{"compound": "aqueous cleavage of the B-O bond of B(OH)2-OSi(OH)3 (a cluster model of borosilicate glass) by water (helped by acetic acid)", "system": "extra explicit waters: 3, etchant: 1 M, mechanism: associative", "method": "LC-ωPBE-D3(BJ)/SMD//B3LYP-D4", "remark": "this method missed its lab check", "maximum Gibbs energy rise from the reactants or any minimum to a later transition state at 25 °C [kJ/mol]": 46.2, "log10 of the reaction rate per bond in 1/s from the Eyring equation at 25 °C with 1 M etchant": 4.7}
{"compound": "HF2⁻ attack on the germanium model cluster Ge(GeH3)F2-H in water with cleavage of the Ge–H bond", "system": "extra explicit waters: 3, etchant: 1 M, mechanism: associative, path: alternative to the lowest found", "method": "ωB97M-V/SMD//B3LYP-D4", "remark": "this method missed its lab check; rough, as a constrained structure stands in for a saddle; ωB97M-V's barriers for Ge and SiGe are far above those from measured etch rates", "maximum Gibbs energy rise from the reactants or any minimum to a later transition state at 25 °C [kJ/mol]": 117.7}
{"compound": "reaction [In(OH)3–NH2]⁻(aq) + HF2⁻(aq) (In–N cleavage, cluster model of InN in base)", "system": "3 additional explicit water molecules, 1 M etchant, pathway in which the metal first binds the incoming group", "method": "PBE0-D3(BJ)/SMD//B3LYP-D4", "remark": "this method missed its lab check; continuum solvation is poor at so high a charge; the metal has fewer neighbors than in many solids, so may react far more easily than its film; the metal may hold too few waters; ωB97M-V's barriers on metals are below measured ones", "maximum Gibbs energy rise from the reactants or any minimum to a later transition state at 25 °C [kJ/mol]": 28.5, "log10 of the reaction rate per bond in 1/s from the Eyring equation at 25 °C with 1 M etchant": 7.8}
{"compound": "the aqueous oxidation of the Si-Si bond of SiH3-SiH3 (a cluster model of silicon) by peracetic acid with HF", "system": "3 further explicit waters, etchant at 1 mol/L, its parts already together, one-step oxidation", "method": "PBE0-D3(BJ)/SMD//B3LYP-D4", "remark": "this method missed its lab check", "maximum Gibbs energy rise from the reactants or any minimum to a later transition state at 25 °C [kJ/mol]": 105.6, "log₁₀(k_TST/s⁻¹) per bond (25 °C, [preassociated etchant] = 1 M)": -5.7}
{"compound": "breaking of the Si–H bond in Si(OH)2F-H by aqueous OH⁻", "system": "extra explicit waters: 3, etchant: 1 M, mechanism: associative, path: alternative to the lowest found", "method": "DLPNO-CCSD(T)/CBS//B3LYP-D4 plus ωB97M-V/SMD solvation", "remark": "this method missed its lab check", "maximum Gibbs energy rise from the reactants or any minimum to a later transition state at 25 °C [kJ/mol]": 66.3}
{"compound": "aqueous-phase peracetic acid oxidation of the Si-Ge bond in a SiH2F-GeH3 cluster representing SiGe", "system": "3 extra explicit H2O, [etchant] = 1 M, multistep oxidation pathway", "method": "LC-ωPBE-D3(BJ)/SMD//B3LYP-D4", "remark": "this method missed its lab check; ωB97M-V's barriers for Ge and SiGe are far above those from measured etch rates", "maximum Gibbs energy rise from the reactants or any minimum to a later transition state at 25 °C [kJ/mol]": 90.3, "log10 of the reaction rate per bond in 1/s from the Eyring equation at 25 °C with 1 M etchant": -3.0}
{"compound": "HCl-induced splitting of In(OH)2(H2O)-AsH2 (InAs model cluster) at its In–As bond under aqueous conditions", "system": "3 extra explicit H2O, [preassociated etchant] = 1 M, via initial coordination of the entering group to the metal", "method": "DLPNO-CCSD(T)/CBS//B3LYP-D4 plus ωB97M-V/SMD solvation", "remark": "this method missed its lab check; the metal has fewer neighbors than in many solids, so may react far more easily than its film; the metal may hold too few waters; ωB97M-V's barriers on metals are below measured ones", "maximum Gibbs energy rise from the reactants or any minimum to a later transition state at 25 °C [kJ/mol]": 108.0, "log₁₀(k_TST/s⁻¹) per bond (25 °C, [preassociated etchant] = 1 M)": -6.1}
{"compound": "the aqueous cleavage of the Si-N bond of SiF2-NH in the ring SiF2NH(SiH2NH)2 (a cluster model of silicon nitride) by F⁻", "system": "3 further explicit waters, etchant at 1 mol/L, an alternative to the lowest path found, associative path", "method": "ωB97M-V/C-PCM//B3LYP-D4", "remark": "this method missed its lab check; ωB97M-V's Si-N barriers are far below those from measured etch rates", "maximum Gibbs energy rise from the reactants or any minimum to a later transition state at 25 °C [kJ/mol]": 65.8}